Computed values

At the r2SCAN+U+rVV10 level, V2SnO4 (P21/c) shows a formation energy per atom of -2.2 eV per atom.

According to r²SCAN, Ta3S2 (I4/mmm) has a formation energy per atom of -0.7 eV per atom.